Simulation summary

antiparallel bilayer of H-MoTe2 in AbA AcA stacking, bottom-up stacking notation, uppercase anions; optB86b-vdW (remark: not checked against measurements; sensitive to the choice of valence shells); energy measured from that of the AbA BaB registry: 100.01 meV per unit cell; vdW gap d_vdW (atomic plane to atomic plane): 4.136 Å